DFT results

Task: estimate the DFT (PBEsol) result for orthorhombic Lu4CO3 [Cmmm].
Answer: volume 13.0 Å³/atom